Simulation summary

compound; space group; system; functional; remark; result
Si-O bond breaking by H₃PO₄(aq) in SiGe modeled as a SiH(GeH₃)₂-OH cluster; -; 3 additional explicit water molecules, 1 M etchant, direct pathway without adduct formation; ωB97M-V/SMD//B3LYP-D4; this method missed its lab check; "electronic energy of the reactant complex relative to the separated reactants -45.8 kJ/mol; electronic energy of the transition state relative to the separated reactants (Si-O forms, Si-O breaks and H transfer) 0.2 kJ/mol; electronic energy of the product complex relative to the separated reactants -58.8 kJ/mol"
corundum (Al₂O₃); -; Ga–La defect pair (Ga_Al–La_Al), charge -1, spin 1/2, about C1 symmetry, nucleus: Ga with 5 O at 1.98 to 2.26 Å, part of the defect and with the most spin; DFT-HSE06; this charge is never the stable one; "quadrupole coupling eQVzz/h of ⁶⁹Ga -18.0 MHz; field-gradient asymmetry η 0.61; net spin on the atom (in its Voronoi cell) 0.449 electrons; net s spin on the atom (in its PAW sphere) 0.407 electrons; net p spin on the atom (in its PAW sphere) 0.020 electrons; net d spin on the atom (in its PAW sphere) 0.001 electrons"
O vacancy–H complex near the amorphous Al₂O₃/bixbyite In₂O₃(001) interface; -; depth in a-Al₂O₃ = 0.0 Å, relative to interface 2; DFT-HSE06; "one site in one model; shallow levels aren't counted; the passivant doesn't stay bonded at the defect; includes a wider rearrangement of the stack; its depth differs with its charge"; "stable charge with the Fermi level at the VBM of bixbyite In2O3 3 e; stable charge with the Fermi level at the CBM of bixbyite In2O3 1 e"
monoclinic ZrO₂; No. 14; N–Ti defect pair (N_O–Ti_Zr), charge 0, spin 1/2, on the O site with 3 Zr at a mean 2.09 Å, about C1 symmetry, nucleus: Zr with 6 O at 2.03 to 2.28 Å and 1 N at 2.24 Å, 2.24 Å from the atom with the most spin; DFT-HSE06; "hardly checked against measurements for such a metal; this charge is never the stable one; the isotropic part is numerically unsure by about 3 MHz; the isotropic part lacks core polarization"; isotropic ⁹¹Zr hyperfine coupling a 8.77 MHz